Calculated properties

YPSe2S2 [P-1] | r2SCAN+rVV10 | m_e* (12° from [110]): 0.57 m_0 | m_e* (18° from [1−1−1]): 0.83 m_0 | m_e* (23° from [101]): 3.5 m_0
Li2HgGa2Cl6 (lithium mercury gallium chloride) [P-1] | r2SCAN+rVV10 | m_e* (12° from [1−1−1]): 0.43 m_0 | electron effective mass in a direction tilted 21 degrees from the a axis: 2.5 m_0 | electron effective mass at 20° from the normal to the ac plane: 6.1 m_0
MoF5 (molybdenum fluoride) [C2/c] | r2SCAN+U+rVV10 | electron effective mass along [001]: 2.3 m_0
FrSbO5H4 [P-1] | r²SCAN | m_e* (21° from [01−1]): 0.41 m_0 | m_e* (13° from [1−1−1]): 0.46 m_0 | m_e* (17° from [110]): 0.49 m_0